* HgNp2Br8 in No. 12: r²SCAN+rVV10 energy above hull 168 meV/atom, cohesive energy 3.44 eV/atom, density 5.78 g/cm³, formation energy with spin-orbit coupling -1.384 eV/atom
* BaAu2O4 in I41/a, Au on Ba's site, in equilibrium with the phases into which the crystal would decompose: r²SCAN with HSE06 band edges (remark: further charges may be stable) formation energy with Fermi level in mid gap 3.81 eV
* In0.625Ga0.375Se in P-6m2, random alloy: r²SCAN+rVV10 formation energy -0.65 eV per atom
* ZnGe0.625Si0.375P2 in No. 122, random-alloy phase: HSE gaps to the conduction edge at other points (zone-boundary point k = (0.5, 0.5, 0)) 2.28 eV
* Al4SiO8 in No. 12, native silicon interstitial (Si_i): r²SCAN with HSE06 band edges transition level above valence band (+4/+2) 2.95 eV, transition level below conduction band (+4/+2) 3.68 eV, transition level above valence band (+2/0) 4.24 eV, transition level below conduction band (+2/0) 2.39 eV, transition level above valence band (0/-1) 5.85 eV, transition level below conduction band (0/-1) 0.78 eV
* WS2 in P-6m2, Cl on S's site, site 2h at 1/3 2/3 0.08: r²SCAN+rVV10 with HSE06 band edges transition level above valence band (+1/0) 1.16 eV, transition level below conduction band (+1/0) 0.52 eV, transition level above valence band (0/-1) 1.58 eV, transition level below conduction band (0/-1) 0.11 eV
* CuGaSnS4(110) surface in No. 82, outermost layer a half-occupied layer of GaS2, subsurface CuSnS2, from the bulk band edges: HSE ionization potential 6.56 eV
* NaPb2IO6(10-1) surface in No. 14, outermost layer O, subsurface O and O: r²SCAN outer atoms move out from slab middle (O) 0.03 Å
* TiFeP(100) surface in No. 62, outermost layer Ti, subsurface Ti: r²SCAN work function 3.71 eV
* Rh2CoSn in I4/mmm, (101) surface, ending in half a plane of Sn over Rh: r²SCAN tensile surface stress averaged over directions 2.8 N/m
* double perovskite Ca2ScSbO6, silicon substituting for antimony (Si_Sb), in the growth limit that most favours this defect: r²SCAN with HSE06 band edges (remark: further charges may be stable) formation energy with Fermi level in mid gap 1.49 eV
* YCuTe2 in P3m1, Mg on Y's site: HSE transition level above valence band (0/-1) 0.02 eV, transition level below conduction band (0/-1) 1.10 eV
* Mg2Mo3O8 in No. 186, antisite molybdenum on the magnesium sublattice (Mo_Mg), on the 2b lattice site, (x, y, z) = (1/3, 2/3, 0.39): r²SCAN with HSE06 band edges (remark: further charges may be stable) transition level above valence band (+3/+2) 0.42 eV, transition level below conduction band (+3/+2) 1.48 eV, transition level above valence band (+2/+1) 0.70 eV, transition level below conduction band (+2/+1) 1.20 eV, transition level above valence band (+1/0) 1.77 eV, transition level below conduction band (+1/0) 0.13 eV
* alpha-Ga(110) surface, outermost layer Ga, subsurface Ga: r²SCAN tensile surface stress averaged over directions 0.6 N/m
* MgBe2Se3 in Cc, (010) surface, ending in MgBeSe over Se: r²SCAN tensile surface stress averaged over directions 0.2 N/m
* CrSnGeO6(100) surface in No. 102, outermost layer 2 O, subsurface O, from the bulk band edges: HSE electron affinity 6.72 eV
* LaVO4 in P21/c, Cr on V's site: HSE transition level above valence band (+1/0) 2.46 eV, transition level below conduction band (+1/0) 2.69 eV, transition level above valence band (0/-1) 3.09 eV, transition level below conduction band (0/-1) 2.06 eV
* Cu2ZnSiSe2S2(001) surface in No. 5, outermost layer a half-occupied layer of Zn, subsurface Se, from the bulk band edges: HSE electron affinity 3.70 eV
* SrCa(O2)2(100) surface in No. 5, outermost layer O, subsurface a half-occupied layer of O and SrCa, from the bulk band edges: r²SCAN electron affinity 3.18 eV
* Ba3Al2Sn2(011) surface in No. 71, outermost layer Ba, subsurface Sn: r²SCAN work function 2.33 eV
* In2GeSe in No. 122, antisite germanium on the selenium sublattice (Ge_Se), in the growth limit that most favours this defect: r²SCAN+rVV10 with HSE06 band edges formation energy with Fermi level in mid gap 1.48 eV
* Pd0.746Rh0.254 in No. 225, random-alloy phase: r²SCAN mixing energy 45.3 meV/atom, interaction parameter 0.239 eV per shared site, net spin moment 0.67 μB/atom, density 11.85 g/cm³, volume above Vegard's law 0.9 %
* c-BAs, hydrogen–arsenic complex (H_i–As_B): HSE (remark: shallow levels aren't counted) highest stable charge 1 e, lowest stable charge -1 e
* Ti5NbSb2(001) surface in No. 115, outermost layer Ti, subsurface Sb: r²SCAN work function 3.07 eV